Calculated properties

Compound  Space group  System  Functional  Ionization potential [eV]
Ta2O5  Cmmm  (010) surface, 13.1 Å film  DFT-PBEsol  5.67
HfSSe  -  nanosheet  DFT-PBE  5.87
Cu2GeSe3  Cc  (010) surface, 17.9 Å film  PBEsol+D3(BJ)  4.82
PbCdS2  R-3m, rhombohedral  (10-10) surface plane, 5.8 Å film  SCAN  5.24